Simulation summary

We ran DFT-r2SCAN on RePtBe4 (No. 216) and found that its theoretical density is 11.55 g/cm^3, its formation energy with respect to competing phases is 306 meV/atom, its cohesive energy is 4.96 eV per atom and its Fermi-level density of states is 0.51 per eV per atom.
We ran DFT-r2SCAN on MgIn2GeP4 (No. 31) and found that its theoretical density is 3.91 g/cm^3, its formation energy with respect to competing phases is 6 meV/atom and its cohesive energy is 3.38 eV per atom.
When SrAlO3 (No. 221) is calculated with DFT-r2SCAN, the theoretical density is 4.93 g/cm^3, the formation energy with respect to competing phases is 93 meV/atom, the cohesive energy is 5.64 eV per atom and the Fermi-level density of states is 0.50 per eV per atom.
When PbGe4Te5 (R3m) is calculated with r²SCAN+rVV10, the theoretical density is 6.62 g/cm^3, the formation energy with respect to competing phases is 40 meV/atom and the cohesive energy is 3.28 eV per atom.